When Cs2Li2CoO4 in P-1, #2 (ion: Li, by: vacancy, directions: 1) is calculated with a learned potential (on structures that it relaxed and DFT didn't), the migration barrier for Li by vacancies along the easiest path, by a learned potential is 0.67 eV. When LiFeSnO4 in Pnma, #62 (ion: Li, by: vacancy, directions: 1) is calculated with a learned potential (on structures that it relaxed and DFT didn't), the migration barrier for Li by vacancies along the easiest path, by a learned potential is 0.23 eV.